Computed values

HSE06 hybrid DFT predicts that BaCaAu<sub>4</sub>O<sub>8</sub> in I-4 has a calculated band gap of 3.20 eV. r2SCAN+rVV10 predicts that CdAl<sub>2</sub>GeAs<sub>4</sub> in I-42m has a shear modulus of 38 GPa and a Young's modulus of 96 GPa. r2SCAN meta-GGA predicts that Co6Sn2B in Fm-3m has a magnetic moment of 0.00 μB/atom. r2SCAN meta-GGA predicts that Sm<sub>2</sub>Sc<sub>2</sub>SnSiO in C2/m has a bulk modulus of 89 GPa.